Computed values

| Formula | Symmetry | System | Theory | Remark | E$_{vac}$ − E$_{CBM}$ [eV] |
|---|---|---|---|---|---|
| CdBeO$_{2}$ | I$\bar{4}$2d, no. 122 | (110) facet, 4.9 Å thick layer | TASK | - | 2.39 |
| nickel tungstate (NiWO$_{4}$) | P2$_{1}$/c, no. 14 | (001) facet, 10.0 Å thick layer | PBEsol | - | 5.68 |
| ZrSn2S6 | P-31m | sheet, 3 layers | HSE06+D3 | - | 5.66 |
| β-sodium borohydride | P4$_{2}$/nmc, no. 137 | (001) facet, 11.6 Å thick layer | HSE06 | - | 0.71 |
| Zn3S2Se | Cmc21 | (110) surface, 3.8 Å film | PBEsol | - | 3.14 |
| TlKCl$_{2}$ | Fm$\bar{3}$m, no. 225 | (110) facet, 8.0 Å thick layer | HSE06 | - | 1.99 |
| ordered In$_{0.5}$Al$_{1.5}$NAs | P3m1, no. 156 | (11$\bar{2}$0) facet, 5.5 Å thick layer | HSE06 | - | 4.21 |
| KBr$_{2}$ | C2/m, no. 12 | (010) facet, 9.8 Å thick layer | PBEsol | - | 3.99 |
| RbAlPH | P63mc | (11-20) surface, 9.9 Å film | r²SCAN | - | 1.69 |
| K5AuCl4 | C2/m | (010) surface, 8.9 Å film | LDA | - | 1.91 |
| AlGa$_{5}$N$_{3}$Sb$_{3}$ | Cm, no. 8 | (010) facet, 11.1 Å thick layer | HSE06 | - | 3.70 |
| lanthanum titanium trioxide (LaTiO$_{3}$) | C2/m, no. 12 | (001) facet, 5.8 Å thick layer | AM05 | - | 1.55 |
| TlBa$_{2}$PCl$_{2}$ | P$\bar{6}$m2, no. 187 | (11$\bar{2}$0) facet, 4.4 Å thick layer | PBEsol | - | 2.47 |
| zirconium tetrafluoride (ZrF$_{4}$) | - | neutral zirconium-site vacancy in a sheet, 40-atom supercell | r²SCAN | - | 9.72 |
| LuNa$_{3}$Cl$_{6}$ | R$\bar{3}$, no. 148 | (10$\bar{1}$0) facet, 8.1 Å thick layer | PBEsol | - | 2.31 |
| SnPbSSe | R$\bar{3}$m, no. 166 | (10$\bar{1}$0) facet, 4.8 Å thick layer | WC | doubtful: a label or description may not fit the structure that was computed | 4.14 |
| ScOI | - | Br substituting for I (2-fold site) in a sheet, 12.5% Br | HSE12 | doubtful | 3.13 |
| VAg$_{2}$KO$_{4}$ | I$\bar{4}$2m, no. 121 | (100) facet, 8.7 Å thick layer | PBEsol | - | 4.23 |
| Ge3S2I2 | C2/m | sheet, 1 layer | GAM | - | 3.74 |
| ordered In$_{0.4}$Al$_{0.6}$P | C2, no. 5 | (100) facet, 8.9 Å thick layer | HSEsol | - | 3.54 |
| bismuth telluride (Bi$_{2}$Te$_{3}$) | - | atomically thin sheet | BLYP | - | 3.87 |
| Pb3CdSSe3 | - | neutral Se-on-S antisite in a sheet, 32-atom cell | HSE06 | doubtful | 3.19 |
| Bi$_{2}$CaF$_{8}$ | I4/mmm, no. 139 | (101) facet, 10.0 Å thick layer | r²SCAN+SOC | - | 3.69 |
| AlBiO$_{3}$ | - | slab model of the (100) surface, thickness: approx. 8 Å, indexing: ordered cell, substitution: Y for outermost Bi | PBEsol | - | 3.24 |